* K2Sc6Te9 (P-62m, hexagonal): GGA-PBEsol square-wire resistivity ρ (w = 8 nm, T = 300 K) 67.6 μΩ-cm